Simulation summary

InGa6AlSb8 (P1) by TASK => theoretical largest E<sub>g</sub> near the Fermi energy 0.659 eV, theoretical E<sub>gap</sub> (HOMO-LUMO) 0.659 eV
TaSn2Pt2Se10 (P-3m1) by MS1 => near-Fermi-level density of states (DOS, window half-width ≈ 0.4 eV) 0.192 states/eV per atom